## the gas-phase reaction Ti(C5Me5)(OMe)3 → Ti(C5Me5)H(OMe)2 + HCHO
transition-state theory on CCSD(T)//PBE0-D3(BJ) results
remark: not checked against measurements
log10 of the high-pressure-limit unimolecular rate constant k∞ in s⁻¹ at 200 °C: -13.0
log10 of the high-pressure-limit unimolecular rate constant k∞ in s⁻¹ at 300 °C: -8.5
log10 of the high-pressure-limit unimolecular rate constant k∞ in s⁻¹ at 400 °C: -5.3

## a-Si3N4 with coverages of 4.3 nm⁻² for F and 4.3 nm⁻² for NH, etch step (*N)2SiF2 + CHF3(g) → (*N)SiF3 + *N(CHF2) (CHF3 breaking the Si-N back bond; once the site has reacted with 1 HF), reacting Si: initial d(Si-F) = 1.58, 1.58 Å, d(Si-N) = 1.72, 1.74 Å, 1.72 Å bond broken, 1.16 nm² supercell
rev-vdW-DF2//r2SCAN+rVV10 results
remark: not checked against measurements; its edge-sharing tetrahedra may be unusually reactive; one patch of a glass that a learned potential made; one site of one small amorphous model; the surface is metastable, as it has a lower form
ΔE_rxn from isolated reactants to product: -0.62 eV

## transformation of CH3C(O)OOH plus GeHF2(GeH3) into CH3COOH plus GeHF2(OGeH3) under aqueous conditions, 1 mol dm⁻³ in pure water, undissociated forms, no explicit solvent
DLPNO-CCSD(T)/CBS//B3LYP-D4 plus ωB97M-V/SMD solvation results
remark: checked against only a few measurements
ΔG of reaction (25 °C): -376.6 kJ mol⁻¹

## subsurface S interstitial in Al(111), 2.0 S/nm², most stable site at a depth of 2.15–4.3 Å
rev-vdW-DF2 results
remark: a host atom moved far off its site
perpendicular height of sulfur measured from the outermost atoms of the clean surface: -2.57 Å
d_min(S–Al): 2.34 Å
S Bader charge: -1.74 e

## Hf5CuPb3 intermetallic [P6_3/mcm], r2SCAN lattice parameters and atomic positions
r2SCAN + Boltzmann transport with a constant relaxation time results
remark: this method missed its lab check on Hall coefficients for a constant mean free path; a component's sign depends on the scattering that is assumed; may not be converged; so anisotropic that a polycrystal's value can lie far from the mean
ordinary Hall coefficient for B ∥ a and ωcτ ≪ 1 at 295 K (RH < 0 for electrons): -1.47 ×10⁻¹⁰ m³/C
ordinary weak-field Hall coefficient at 295 K with the field along the c axis (negative for electron-like carriers): -4.33 ×10⁻¹⁰ m³/C
directionally averaged low-field Hall coefficient R0 at T = 295 K: -2.42 ×10⁻¹⁰ m³/C

## Gd-Nb co-doped m-HfO2 (P21/c), 6.25 cat% Gd and 6.25 cat% Nb, fully relaxed, single Hf28Gd2Nb2O64 SQS
r2SCAN+rVV10 results
remark: not checked against measurements
pseudocubic lattice parameter, shortest axis: 5.103 Å
intermediate axis length of the pseudocubic unit cell: 5.204 Å
longest pseudocubic axis: 5.267 Å

## yttrium-doped tetragonal Hf0.5Zr0.5O2 (space group P42/nmc) with Y on 6.25% of its cation sites and compensating vacancies on 1.56% of its O sites, coherent with the (001) plane of the polar phase at +1% biaxial strain, in its own most stable orientation, one SQS supercell (Hf15Zr15Y2O63)
DFT-PBEsol results
remark: not checked against measurements; the tetragonal cell is distorted, and is tetragonal only on average
one third of the trace of the optical dielectric tensor: 5.21

## amorphous InGaZnO_x (In/Ga/Zn molar ratio 1/3/2), Zn atom (neighbours O at 1.94, 1.97, 2.09 and 2.49 Å; nearest metal In at 2.92 Å; 2.02 Å from the defect) at an O vacancy (charge +1; the missing O was bonded to 1 In, 1 Ga and 1 Zn; nearest metals Ga at 1.7 Å, Zn at 2.0 Å, In at 2.5 Å, Ga at 3.1 Å and In at 3.5 Å)
DFT-r2SCAN results
remark: a learned potential made the glass; this form is never the stable one in HSE06
s-orbital spin population in the atom's PAW sphere: 0.021 electrons
p-projected spin density integrated over the atomic PAW sphere: 0.034 electrons
d-projected spin population within the atomic PAW sphere: 0.013 electrons

## amorphous InGaZnO4 with a low mass density of 5.53 g cm⁻³, O atom (bonded to 2 In, 1 Ga and 1 Zn at 1.91 to 2.30 Å), defect-free quenched configuration #5
DFT-r2SCAN results
remark: such values missed their lab check; a learned potential made the glass
oxygen-17 quadrupolar coupling C_Q: 2.59 MHz
asymmetry ηQ of the quadrupole coupling tensor: 0.63

## loss of one H atom from adsorbed CH3NHCHCH to the Co/Si-terminated CoSi(100) surface, leaving CH3NCHCH* and H*
RPBE//rev-vdW-DF2 results
remark: not checked against measurements
ΔEr (each adsorbed species calculated separately): 0.16 eV

## dissociative electron attachment to gas-phase CH2Br yielding CH2⁻ + Br
ωB97M-V//ωB97X-D3(BJ) results
remark: not checked against measurements
thermodynamic energy threshold E_thr at 0 K: 2.70 eV

## OH-terminated a-MoO3 (4.1 OH/nm²) as a model for molybdenum native oxide, reaction O-H* + Hf(MeCp)2Me(OMe) → O-Hf(MeCp)2Me* + MeOH (Hf(MeCp)2Me(OMe) = methoxo(methyl)bis(methylcyclopentadienyl)hafnium), 1.46 nm² periodic slab, gas held at 10 Pa
transition-state theory on optB88-vdW//r2SCAN+rVV10 results
remark: r2SCAN+rVV10 missed its lab check on sticking probabilities; a lower, reacted state exists; an electron probably moves on adsorption; an upper limit; from a constrained structure, not a true saddle; one patch of a glass that a learned potential made; with estimated vibrations
log10 of the site-normalised net rate (s⁻¹) at 150 °C, parallel reactions not considered: 4.1
log10 of the site-normalised net rate (s⁻¹) at 250 °C, parallel reactions not considered: 4.1
log10 of the site-normalised net rate (s⁻¹) at 350 °C, parallel reactions not considered: 3.9
log10 of the site-normalised net rate (s⁻¹) at 450 °C, parallel reactions not considered: 3.3

## clean InN(10-10), reaction Zn (adatom) + In (top layer) → Zn (top layer) + In (adatom) (an adatom's exchange into the top layer), 1.61 nm² cell
transition-state theory on RPBE//r2SCAN+rVV10 results
remark: not checked against measurements
log10 k (k in s⁻¹) at 400 °C: 6.3
log10 k (k in s⁻¹) at 550 °C: 7.5
log10 k (k in s⁻¹) at 700 °C: 8.3

## gallium(III) arsenide, point defect H_As, 1E20 defects/cm3 of charge -2, H shifted off its lattice site (interstitial-like, adjacent vacancy), phonon scattering by carriers not included
r2SCAN + T-matrix and Boltzmann transport results
remark: this method missed its lab check on dopants that give free carriers; the defect's scattering is probably a little low; rough, as an atom is too loosely held to be harmonic
⟨τph-def⁻¹⟩ at 0.5 THz: 3.3 ns⁻¹
⟨τph-def⁻¹⟩ at 1 THz: 140 ns⁻¹
⟨τph-def⁻¹⟩ at 1.5 THz: 78 ns⁻¹
⟨τph-def⁻¹⟩ at 2 THz: 100 ns⁻¹
⟨τph-def⁻¹⟩ at 3 THz: 110 ns⁻¹
⟨τph-def⁻¹⟩ at 4 THz: 140 ns⁻¹

## amorphous SiO2 surface bearing 4.1 OH groups per nm², reaction [C2H3O2]* + AlMe2(OiPr) → Me* + [C2H3O2]AlMe(OiPr) (AlMe2(OiPr) = isopropoxodimethylaluminium) at a full inhibitor layer of acetic acid (bound by AcOH + OH* → C2H3O2* + H2O; 3.4 per nm²), less one molecule per cell,, 1.45 nm² periodic slab, gas held at 10 Pa
transition-state theory on HSE06-D3(BJ)//r2SCAN+rVV10 results
remark: not checked against measurements; a higher saddle may lie on the way; an unconfirmed saddle; one patch of a glass that a learned potential made; the slab has a lower form; with estimated vibrations
common logarithm of the forward reaction rate coefficient (per second, from the adsorbed state) at 250 °C: -2.9

## Cl adatom overlayer on Al/Rh-terminated RhAl(110), cell cross-section 1.01 nm^2
RPBE//rev-vdW-DF2 results
remark: not checked against measurements; the surface itself rearranges
integral formation energy per adsorbate at 9.9 nm⁻², referred to gaseous Cl2: -1.21 eV